{"formula": "TiAu2Ag6", "sg": "C2/m", "xc": "r²SCAN", "atomic volume [Å^3/atom]": 17}
{"formula": "Ti2Si5C7", "sg": "R3m", "case": "biaxially strained by -0.75% in the (0001) plane", "xc": "HSE06", "calculated bandgap energy [eV]": 1.7}
{"formula": "Sc3HfCo4", "sg": "Pmmm", "case": "-1.5% biaxial strain in the (001) plane", "xc": "PBEsol", "atomic volume [Å^3/atom]": 14}
{"formula": "CaAuGa6", "sg": "P4/mmm", "xc": "PBEsol", "ΔHf [eV atom⁻¹]": -0.3}
{"formula": "W6InSn", "sg": "Pm-3", "xc": "r²SCAN+rVV10", "remark": "doubtful: it includes the strain energy of another functional's geometry", "ΔHf [eV atom⁻¹]": 0.4}
{"formula": "Fe3CoNi12", "sg": "P4/mmm", "xc": "EAM (force field)", "atomic volume [Å^3/atom]": 11}
{"formula": "TaNb2Mo8", "sg": "C2/m", "case": "+1% biaxial strain in the (001) plane", "xc": "PET-OMat-S (machine-learned potential)", "atomic volume [Å^3/atom]": 17}
{"formula": "AsS2", "sg": "C2/m", "xc": "GW (G0W0@r²SCAN)", "calculated smallest valence-to-conduction band gap at the same k-point [eV]": 2.218}
{"formula": "Ni13CoIr2", "sg": "P4/mmm", "xc": "LDA", "magnetic moment [μB per atom]": 0.5}
{"formula": "BaRh3Pb2", "sg": "P6/mmm", "xc": "AM05", "atomic volume [Å^3/atom]": 21}
{"formula": "PbCu2O2", "sg": "I4_1/amd", "xc": "mBJ", "me* [mₑ]": 0.39}
{"formula": "AgInSn", "sg": "C2/m", "case": "uniaxially strained by -2% along [001]", "xc": "r²SCAN", "D(E) averaged from about 0.2 eV below to about 0.2 eV above EF [states/eV per atom]": 0.439}
{"formula": "Sc2FeZn4Ge2", "sg": "I4/mmm", "case": "with the lattice vectors of Sc2FeAl4Ge2", "xc": "LAK", "D(E) averaged from about 0.2 eV below to about 0.2 eV above EF [states/eV per atom]": 0.382, "spin polarization near EF [%]": -18.87, "largest local magnetic moment (spin contribution) [μB]": 2.714}
{"formula": "Fe2Pt3Al", "sg": "Cmmm", "case": "opposite spins on successive (100) layers", "xc": "MS0", "D(E) averaged from about 0.4 eV below to about 0.4 eV above EF [states/eV per atom]": 0.612, "largest local magnetic moment (spin contribution) [μB]": 2.903}
{"formula": "BaBiAsO6", "sg": "P312", "xc": "PBEsol", "ΔHf [eV atom⁻¹]": -1.7}
{"formula": "Sc3Co2Ag3", "sg": "P-62m", "xc": "r²SCAN", "ΔHf [eV atom⁻¹]": -0.2}